Simulation summary

Crystal & Symmetry & System & Functional & Electron effective mass m* [m_0] \\
\hline
LiZn$_{2}$BS$_{4}$ & Pnma & - & r2SCAN & 0.58 \\
Li$_{2}$HgCl$_{4}$ & Fd$\bar{3}$m & - & r2SCAN+rVV10 & 0.39 \\
Na3Pr2YO6 & C2/m & - & r2SCAN+rVV10 & 0.95 \\
Be$_{2}$GeSi$_{7}$O$_{18}$ & P1 & carriers: electrons & HSE06 with spin-orbit coupling where it matters, over all directions & 0.70 \\
Hf$_{2}$TiGeO$_{8}$ & I$\bar{4}$ & - & r2SCAN+rVV10, without spin-orbit coupling, over all directions & 2.95 \\
LiZnBeAlS$_{4}$ & I$\bar{4}$ & - & r2SCAN, without spin-orbit coupling, over all directions & 0.42 \\
Mg$_{3}$Be$_{8}$Al$_{6}$GeSiN$_{16}$ & P3m1 & - & r2SCAN, without spin-orbit coupling & 0.62 \\
SrSiO$_{2}$(OH)$_{2}$ & Fdd2 & - & HSE06 with spin-orbit coupling where it matters, over all directions & 0.44 \\
KY2AuO4 & P-3m1 & - & r2SCAN, without spin-orbit coupling, over all directions & 0.60 \\
KBiTiO$_{4}$ & P2$_{1}$/c & - & r2SCAN+rVV10 & 1.08 \\
Cs$_{12}$Ag$_{6}$Bi$_{5}$AuCl$_{36}$ & C2/m & - & r2SCAN, over all directions & 8.26 \\
ZnBe$_{4}$S$_{5}$ & P2$_{1}$ & - & r2SCAN, without spin-orbit coupling, over all directions & 0.56 \\
GaSbO4 & P21212 & - & r2SCAN+rVV10 & 0.25 \\
Sn(SO$_{4}$)$_{2}$ & Pc & carriers: electrons & HSE06 with spin-orbit coupling where it matters, over all directions & 0.59 \\
Al2Ge3O9 & P321 & carriers: electrons & HSE06 with spin-orbit coupling where it matters, over all directions & 0.49 \\
K3Na(TeO3)2 & P-3 & - & r2SCAN+rVV10 & 1.06 \\